DFT results

When Hf4ZrC4 (hafnium zirconium carbide) in C2/m is calculated with r2SCAN, the ρ_ph(300 K) along the best-conducting direction (r2SCAN) is 13.92 μΩ-cm, the ratio of the largest to the smallest principal resistivity calculated with r2SCAN is 2.71, the Ziman resistivity ρ_e-ph at T = 77 K (r²SCAN) is 1.79 μΩ-cm, the temperature coefficient of the phonon-limited resistivity at 300 K in r2SCAN is 0.471 % per K, the Drude relaxation time at 300 K (r2SCAN) is 19.1 fs and the plasma energy ħω_p (r2SCAN) is 3.66 eV.

We ran r2SCAN on CuAl2Se4 (copper aluminum selenide) in I-42m and found that its ρ_ph(300 K) along the best-conducting direction (r2SCAN) is 41.53 μΩ-cm, its ratio of the largest to the smallest principal resistivity calculated with r2SCAN is 3.71, its Ziman resistivity ρ_e-ph at T = 77 K (r²SCAN) is 10.58 μΩ-cm, its temperature coefficient of the phonon-limited resistivity at 300 K in r2SCAN is 0.358 % per K, its Drude relaxation time at 300 K (r2SCAN) is 13.7 fs and its plasma energy ħω_p (r2SCAN) is 2.55 eV.